Computed values

At the HSE06 hybrid DFT level, CaBi₂TiO₆ (calcium bismuth titanium oxide) (space group P6̄m2, hexagonal) shows a theoretical smallest direct gap of 1.429 eV.